Calculated properties

Q: What does transition-state theory on r2SCAN+rVV10 give for TiI4 adsorbed on a-Si3N4 with an areal density of 4.3 per nm² for NH2 and 4.3 per nm² for NH (A = 1.16 nm², P = 10 Pa) (remark: not checked against measurements; one patch of a glass that a learned potential made; the slab has a lower form)?
A: The log10 of the equilibrium fractional coverage by the intact molecule, ignoring reactions (250 °C) is -2.6.

Task: estimate the transition-state theory on ωB97M-V//r2SCAN+rVV10 result for bis(acetylacetonato)dicarbonylruthenium adsorbed on a full inhibitor layer of bis(dimethylamino)dimethylsilane (bound by SiMe2(NMe2)2 + H* → SiC4H12N* + C2H7N; 0.7 per nm²) on methylated a-SiO2 slab modeling SiOCH, bearing 2.8 Si-CH3 groups and 1.4 OH groups per nm² (A = 1.45 nm², P = 10 Pa) (remark: not checked against measurements; one patch of a glass that a learned potential made; the slab may have a lower form; with estimated vibrations).
Answer: log10 of the equilibrium fractional coverage by the intact molecule, ignoring reactions (250 °C) -7.1

Q: What does transition-state theory on optB88-vdW//r2SCAN+rVV10 give for bis(ethylbenzene)molybdenum adsorbed on a full inhibitor layer of butylphosphonic acid (bound by BuPO3H2 → PC4H10O3* + ½ H2; 5.4 per nm²) on bare W(110) (1.48 nm² cell, gas at 10 Pa) (remark: not checked against measurements; with estimated vibrations)?
A: The log10 of the equilibrium fractional coverage by the intact molecule, ignoring reactions (250 °C) is -6.8.

Q: What does transition-state theory on r2SCAN+rVV10 give for bis(ethylcyclopentadienyl)ruthenium adsorbed on a full inhibitor layer of butanoic acid (bound by nPrCOOH → C4H7O2* + ½ H2; 6.3 per nm²) on bare Ru(0001) (1.57 nm² cell, gas at 10 Pa) (remark: not checked against measurements; with estimated vibrations)?
A: The log10 of the equilibrium fractional coverage by the intact molecule, ignoring reactions (250 °C) is -10.0.

Q: What does transition-state theory on r2SCAN+rVV10 give for tetrakis(dimethylamido)molybdenum adsorbed on a full inhibitor layer of bis(dimethylamino)dimethylsilane (bound by SiMe2(NMe2)2 → SiC6H17N2* + ½ H2; 2.0 per nm²) on clean Mo(110) surface (A = 1.54 nm², P = 10 Pa) (remark: not checked against measurements; with estimated vibrations)?
A: The log10 of the equilibrium fractional coverage by the intact molecule, ignoring reactions (250 °C) is -10.3.

Task: estimate the transition-state theory on r2SCAN+rVV10 result for tricarbonyl(1,3-cyclohexadiene)ruthenium adsorbed on a full inhibitor layer of acetylacetone (enol) (bound by Hacac → C5H7O2* + ½ H2; 3.4 per nm²) on bare TiN(100) slab (A = 1.78 nm², P = 10 Pa) (remark: not checked against measurements; its electronic state is in doubt; with estimated vibrations).
Answer: log10 of the equilibrium fractional coverage by the intact molecule, ignoring reactions (250 °C) -9.7

Task: estimate the transition-state theory on optB88-vdW//r2SCAN+rVV10 result for tricarbonyl(trimethylenemethane)ruthenium adsorbed on a full inhibitor layer of pyridine (bound by pyridine → C5H4N* + ½ H2; 4.7 per nm²) on clean Cu(111) surface (A = 1.48 nm², P = 10 Pa) (remark: not checked against measurements; with estimated vibrations).
Answer: log10 of the equilibrium fractional coverage by the intact molecule, ignoring reactions (250 °C) -8.6

Q: What does transition-state theory on HSE06-D3(BJ)//r2SCAN+rVV10 give for bis(ethylbenzene)molybdenum adsorbed on a full inhibitor layer of acetic acid (bound by AcOH + OH* → C2H3O2* + H2O; 5.4 per nm²), less one molecule per cell, on a-Al2O3 (7.2 OH/nm²) (A = 1.11 nm², P = 10 Pa) (remark: not checked against measurements; one patch of a glass that a learned potential made; the reference layer relaxed to a lower form; the slab has a lower form; with estimated vibrations)?
A: The log10 of the equilibrium fractional coverage by the intact molecule, ignoring reactions (250 °C) is -8.5.